Computed values

At the LAK on r²SCAN geometries level, an H atom (neighbours Ga at 1.68 Å (which has 4 O), In at 2.05 Å (5 O); nearest O at 2.49 and 2.50 Å) at an O vacancy holding two H (charge +1; as two H on metals; the missing O was bonded to 2 In, 1 Ga and 1 Zn; nearest metals Ga at 2.1 Å, In at 2.2 Å, Zn at 2.3 Å, In at 2.5 Å and Zn at 3.2 Å) in am-InGaZnO₄ (remark: a learned potential made the glass; the structure isn't a minimum in HSE06; this form is never the stable one in HSE06) shows an isotropic ¹H hyperfine coupling of 3.8 MHz, a principal ¹H hyperfine value (smallest in size) of 2.4 MHz, a principal ¹H hyperfine value (middle in size) of 2.5 MHz and a principal ¹H hyperfine value (largest in size) of 6.4 MHz. According to rev-vdW-DF2, the band of the Si-H stretch of SiH bonded to three Si (2 modes per cell) at the reacting site after the step Cl* + H* → HCl(g) (at two bonded surface atoms (Si-Cl and Ge-H)) on otherwise H-covered Si(110) (1.3 nm² cell) (remark: not checked against measurements; the product may have lower forms) has an infrared intensity (per cell, field normal to the surface) of 25 km/mol. According to PBEsol, layered hexagonal AlN co-doped with 4.17 cat% Zn and 4.17 cat% Zr, held flat (zero stress, one Al₄₄Zn₂Zr₂N₄₈ special quasirandom structure (SQS)) (remark: not checked against measurements) has a lattice constant a of 3.326 Å and a lattice constant c of 4.197 Å. According to HSE06 ΔSCF on r²SCAN+rVV10 geometries, a surface Ge atom (bonded to 4 Ge, and to Hf of the adsorbate; 1.7 Å below the adsorbate-free surface's top heavy atom) beside the adsorbed product of the step HfCl4 → HfCl3* + Cl* on Ge(100)-p(2×2) (clean, buckled dimers) (0.78 nm⁻² coverage) (remark: its lab check passed, but had no case like this; a 3p hole stands in for the 3d one; the product may have lower forms) has a core-level Ge 3d5/2 binding energy (from the vacuum level of the adsorbate-free surface, calibrated to one measured line) of 33.85 eV and a core-level Ge 3d5/2 binding-energy shift (relative to the substrate's own line) of 0.03 eV. At the r2SCAN level, wurtzite ZnO with 50% Be on the cation sublattice (zero stress, one Zn₂₄Be₂₄O₄₈ special quasirandom structure (SQS), single-domain) (remark: not checked against measurements) shows an elastic constant C11 of 266 GPa, an elastic constant C12 of 128 GPa, an elastic constant C13 of 116 GPa, an elastic constant C33 of 266 GPa and an elastic constant C44 of 69 GPa. At the r²SCAN+rVV10 level, the reaction O-H* + TiCl4 → O-TiCl3* + HCl at a full inhibitor layer of aniline (bound by aniline + OH* → C6H6N* + H2O; 2.7 per nm²), less one molecule per cell, on a-TiO₂ with a surface OH coverage of 4.1 per nm² (supercell area of 1.46 nm²) (remark: not checked against measurements; one patch of a glass that a learned potential made) shows a transition-state energy (relative to the separated reactants) of -0.96 eV, an activation barrier (from the adsorbed state) of 0.98 eV, a shift of the transition-state energy by the inhibitor (inhibited less uninhibited surface, each at its best site) of 0.11 eV, a reaction energy (from the separated reactants to the adsorbed products) of -1.14 eV and a reaction energy (from the separated reactants to the separated products) of -0.77 eV. At the B2GP-PLYP-D3(BJ)//ωB97X-D3(BJ) level, the gas-phase dissociative electron attachment e⁻ + ZrClBr2 → ZrBr2 + Cl⁻ (remark: not checked against measurements) shows a thermochemical threshold energy at 0 K of 1.75 eV. At the transition-state theory on r²SCAN+rVV10 level, the reaction Ru(EtCp)(NC4H4) → C11H12NRu* + H* (by C-H scission; Ru(EtCp)(NC4H4) = (ethylcyclopentadienyl)(pyrrolyl)ruthenium) at a full inhibitor layer of acetic acid (bound by AcOH → C2H3O2* + ½ H2; 7.6 per nm²) on bare Ru(0001) (1.57 nm² cell, gas at 10 Pa) (remark: not checked against measurements; an inhibitor lifts off the surface, over an unknown barrier; from a constrained structure, not a true saddle; includes a rearrangement of the surface; the final products' energy is unknown; the inhibitors move aside, over an unknown barrier; with estimated vibrations) shows a log10 of the net rate per site in s⁻¹, ignoring competing reactions (150 °C) of -69.6, a log10 of the net rate per site in s⁻¹, ignoring competing reactions (250 °C) of -56.6 and a log10 of the net rate per site in s⁻¹, ignoring competing reactions (350 °C) of -47.7. At the transition-state theory on HSE06-D3(BJ)//r²SCAN+rVV10 level, dicarbonyl(methylcyclopentadienyl)(nitrosyl)molybdenum adsorbed on a full inhibitor layer of (dimethylamino)trimethylsilane (bound by SiMe3(NMe2) + H* → SiC3H9* + C2H7N; 2.7 per nm²) on a-Al₂O₃ with a surface OH coverage of 7.2 per nm² (supercell area of 1.11 nm²) (remark: not checked against measurements; one patch of a glass that a learned potential made; the slab has a lower form; with estimated vibrations) shows a Arrhenius activation energy of molecular desorption (250 °C) of 0.69 eV, a log10 of the rate constant of molecular desorption in s⁻¹ (150 °C) of 9.6, a log10 of the rate constant of molecular desorption in s⁻¹ (250 °C) of 11.2 and a log10 of the rate constant of molecular desorption in s⁻¹ (350 °C) of 12.3. At the HSE06 on r²SCAN geometries level, an extra Cu atom in amorphous SrTiO3 (mean over cells' lowest sites) (remark: not checked against measurements; a learned potential made the glass) shows a transition level above valence band (+2/+1) of 2.24 eV. According to LAK on r²SCAN geometries, an O atom (bonded to 1 In, 1 Ga and 2 Zn; 3.00 Å from the defect) at an O vacancy (charge 0; the missing O was bonded to 1 In, 1 Ga and 1 Zn; nearest metals Zn at 1.5 Å, Ga at 1.7 Å, In at 2.1 Å, Ga at 2.9 Å and Zn at 3.5 Å) in amorphous In-Ga-Zn-O (In:Ga:Zn = 2:1:1) (remark: such values missed their lab check; a learned potential made the glass) has a quadrupole coupling C_Q of ¹⁷O of 2.36 MHz. At the r2SCAN level, Si₃Ge (space group P-4m2) in which Ga replaces 2.08% of the Ge atoms (2.5×10²⁰ cm⁻³) (ordered alloy, periodic dopants in charge state q = 0, undoped lattice parameters from r2SCAN, w/o SOC) (remark: the same calculation in HSE06 missed its lab check) shows an optical effective mass of the holes of 0.322 m_e and a unscreened plasma energy of 1.04 eV. According to CCSD(T)//ωB97X-D3(BJ), the gas-phase dissociative electron attachment e⁻ + CoO(OH) → CoO⁻ + OH (remark: not checked against measurements; some of this molecule's thresholds have a large triples correction; a ground state's spin is unsure) has a thermochemical threshold energy at 0 K of 2.41 eV. According to HISS, an interstitial O2 molecule in amorphous In-Zn oxide (In:Zn = 5:1) (at a site beside a void where it rests at charge 0 as a triplet O2 molecule, with O bonded to no metal, and O bonded to no metal) (remark: a learned potential made the glass; not checked against measurements, and a related check on crystals missed; one site in one model; includes a lasting rearrangement of the glass) has a transition level below conduction band (0/-1) of 1.00 eV and a transition level below conduction band (-1/-2) of 0.98 eV. At the HSE06-D3(BJ)//r²SCAN+rVV10 with a ωB97M-V cluster correction level, the etch step (*Ge)(*GeH)(*Si)Si(OH) + HF(g) → (*Ge)(*GeH)(*Si)SiF + H2O(g) (HF replacing OH) on Si0.5Ge0.5(100), with OH on each dimer's Si and H on its Ge, on alternate sides of the row (at the Si that starts bonded to O at 1.66, Si at 2.36, Ge at 2.40 and Ge at 2.47 Å, whose 1.66 Å bond breaks, 1.22 nm² cell) (remark: r2SCAN+rVV10 missed its lab check on barriers; one random arrangement of the alloy) shows an activation barrier (from the adsorbed state) of 1.17 eV, a transition-state energy (relative to the separated reactants) of 0.55 eV and a reverse barrier (from the adsorbed products) of 1.25 eV. At the harmonic transition-state theory on r²SCAN+rVV10//rev-vdW-DF2 level, Al(C₂H₅)Br₂* → AlBr₂* + C₂H₅* on Al/Sc-terminated Al₃Sc(111) (remark: the same calculation in rev-vdW-DF2 missed its lab check on barriers) shows a log10 of the forward rate constant in s⁻¹ (200 °C) of 2.0, a log10 of the forward rate constant in s⁻¹ (300 °C) of 3.7, a log10 of the forward rate constant in s⁻¹ (400 °C) of 4.9, a log10 of the backward rate constant in s⁻¹ (300 °C, per site at unit coverages) of 6.7 and a log10 of the reaction probability per collision from the gas (300 °C) of 0.0.